{"formula": "defect complex V_O + 2 H near the heterointerface of an amorphous Al₂O₃ film on amorphous InGa₃Zn₂O₈", "case": "1.2 Å deep in a-Al₂O₃, measured from interface 1", "xc": "TASK", "remark": "one site in one model; one charge is only metastable; includes a wider rearrangement of the stack; the same calculation in HSE06 missed its lab check", "E(+2/+1) − EV, with EV of amorphous InGa₃Zn₂O₈ [eV]": 3.93}
{"formula": "tungsten on the gallium site with added hydrogen near the interface of a-HfO₂ on a-InGa₃Zn₂O₈", "case": "5.8 Å deep in a-InGa₃Zn₂O₈, measured from interface 1", "xc": "HISS", "remark": "one site in one model; the glass itself may hold the carrier; includes a wider rearrangement of the stack; the same calculation in HSE06 missed its lab check", "E(+4/+3) − EV, with EV of amorphous InGa₃Zn₂O₈ [eV]": 2.90}